First-principles data

Q: What does GGA-PBE give for Al4NPAs2 (Cm) (remark: doubtful: the result may have an error that comes from the set-up or the analysis)?
A: The avg. 1NN shell distance (Al site) is 2.268 Å.

Task: estimate the GGA-PBE result for TiSn2N4 (I-42d).
Answer: average electron effective mass 0.45 mₑ